First-principles data

cubic Pd (space group Fm-3m), Br–vacancy complex, Br at a site neighboring 12 Pd by r2SCAN (remark: run without spin, though r2SCAN would give the crystal moments) => nearest Br–Pd separation 2.81 Å, Br offset from the closest perfect-lattice Pd position (a vacancy) 0.00 Å
pseudomorphic Si on Si0.75Ge0.25(001), interstitial H (charge +1; 1.3 Å into the Si from the interface; nearest its centre are H at 0.0 Å, Si at 1.6 Å and Si at 1.6 Å) in a stack by PBEsol on HSE06 geometries (remark: atoms' shifts narrowly missed their lab check; one small model of the interface) => mean defect-induced chemical shift of the silicon 2p binding energy (initial state, 2 atoms at 1.6 Å from the defect centre) 0.86 eV, mean defect-induced chemical shift of the silicon 2p binding energy (initial state, 2 atoms at 3.0 Å from the defect centre) 0.32 eV, mean defect-induced chemical shift of the silicon 2p binding energy (initial state, 4 atoms at 3.1 Å from the defect centre) 0.32 eV, mean defect-induced chemical shift of the silicon 2p binding energy (initial state, 4 atoms at 4.0 Å from the defect centre) 0.27 eV, mean defect-induced chemical shift of the germanium 2p binding energy (initial state, 2 atoms at 4.0 Å from the defect centre) 0.26 eV, mean defect-induced chemical shift of the silicon 2p binding energy (initial state, 2 atoms at 4.1 Å from the defect centre) 0.26 eV
the reaction Ni(CH3N(CH2)CH2CH2N(CH3)CH3)Cl2* → NiCl2* + CH3N(CH2)CH2CH2N(CH3)CH3* on Al-terminated Ni2Al3(10-11) by RPBE//rev-vdW-DF2 => forward barrier Ea,fwd, referenced to the adsorbed reactant 0.40 eV
O vacancy with added S near the interface of monoclinic HfO₂(001) on amorphous SiO₂, m-HfO₂ side of interface 1, defect-interface separation 0.2 Å by r2SCAN (remark: one site in one model; shallow levels aren't counted; the defect moves or rebonds away from this site; includes a wider rearrangement of the stack) => most stable charge state for EF at the valence band maximum of monoclinic HfO₂ 2 e, stable charge state at EF = E_CBM of monoclinic HfO₂ 0.00 e
Co(acac)2 adsorbed on Si-terminated CoSi2(111) precovered with 4.7 I per nm², 1.49 nm² cell, acac: acetylacetonate by rev-vdW-DF2 => net charge of the adsorbed species by Bader analysis -0.02 e, adsorption-induced work function change -0.16 eV, highest harmonic vibrational frequency of the adsorbate 3113 cm⁻¹
amorphous InGaO_x (In/Ga = 1/5), O atom (bonded to 1 In and 2 Ga; 2.85 Å from the defect) at interstitial H (charge -1; as H on metal; nearest metals Ga at 1.6 Å, Ga at 2.9 Å, In at 3.4 Å, In at 3.4 Å and Ga at 3.5 Å) by r2SCAN (remark: not checked against measurements; a learned potential made the glass; usually not the lowest form at this charge; without the cell's charged background, about 0.2 eV higher per unit of positive charge; with the core hole its sign may differ) => O 1s XPS binding energy shift (initial-state approximation) referenced to the mean of all O sites in the defect-free film 0.18 eV, O 1s BE shift (initial state only, same atom, defective minus pristine) 0.02 eV
clean Co(0001) surface, surface Co atom (bonded to 9 Co, and to Zn of the adsorbate; level with the adsorbate-free surface's top heavy atom; one of 3 alike) beside the adsorbed product of the step ZnEt* → Zn* + Et* (earlier: ZnEt2 dissociates at its bond to Et), θ = 1.19 nm⁻² by RPBE ΔSCF on r2SCAN+rVV10 geometries (remark: its lab check passed, but had no case like this; the product may have lower forms; about the mean of a spin-split line) => Co 2p3/2 binding energy shift relative to the substrate peak -0.15 eV
Hf₀.₅Zr₀.₅O₂:(Y,H) in the polar Pca2₁ phase, 6.25% cation-site Y and 3.12% anion-site H, stress-free boundary conditions, one quasirandom Hf₁₅Zr₁₅Y₂O₆₂H₂ simulation cell, whole-cell polarization switching that swaps polar and spacer layers by r2SCAN+rVV10 (remark: not checked against measurements) => E_reversed − E_initial (dopants fixed in place) 24.9 meV per formula unit, half the switched polarization along c 50.8 μC/cm²
α-quartz SiO₂ (space group P3₂21), S-B pair (S_O–B_Si), most favourable atomic arrangement for each defect charge by r2SCAN (remark: not checked against measurements) => Ω_rel for q = -1 with EF at the valence-band maximum 7.7 Å³, relaxation volume for q = -1, EF at the CBM -7.2 Å³, ∂E^f/∂ε_biax, (001) plane, tensile ε > 0, q = -1, EF = VBM -44 meV/%, dE_f/dε for uniaxial stress ∥ [100] (ε > 0 in tension, q = -1, EF = E_VBM, min. over orientations) -41 meV/%, maximum strain derivative of the defect formation energy over orientations, uniaxial tension along [100], charge state -1, Fermi level at the VBM 13 meV/%
reaction SiH* → H* + Si* on Si-terminated Mo3Si(110) precovered with 5.9 O per nm², surface cell area 1.35 nm² by harmonic transition-state theory on RPBE//rev-vdW-DF2 (remark: the layer rearranges into a higher form than its reference, and a lower one may exist) => decadic logarithm of the forward rate coefficient in s⁻¹ at 200 °C 6.9, decadic logarithm of the forward rate coefficient in s⁻¹ at 300 °C 7.9, decadic logarithm of the forward rate coefficient in s⁻¹ at 400 °C 8.7, log10 of the reverse reaction rate per site in s⁻¹ at unit coverages and 300 °C 9.4
crystalline BAs (F-43m) containing 3.12 Be_B impurities per hundred B sites (1.1×10²¹ cm⁻³), periodic charge-neutral doping, pristine r2SCAN lattice constants, SOC not included by r2SCAN (remark: not checked against measurements) => rigid-band EV − EF of the undoped host at the same hole density 0.391 eV, density of states at EF with the host bands unperturbed and EF shifted to give the same hole concentration 4.7e+21 per eV per cm³
amorphous In-Ga-Zn-O (In:Ga:Zn = 2:3:1), O atom (neighbours Ga at 1.86 Å (which has 4 O), Ga at 1.91 Å (4 O), In at 2.13 Å (5 O)), defect-free, quenched sample 7, rearranged to a lower-energy structure, broadened by 1 eV, energy axis aligned to the experimental ZnO peak by r2SCAN with half a core hole (remark: such values missed their lab check; a learned potential made the glass) => O K-edge absorption onset at a cross section of 0.25 Mb 532.59 eV, O K-edge XAS centroid (528–548 eV) 538.85 eV, photon energy of the 1st of 2 absorption maxima at the oxygen K edge 537.1 eV, O K-edge absorption peak energy (2nd of 2 peaks) 546.7 eV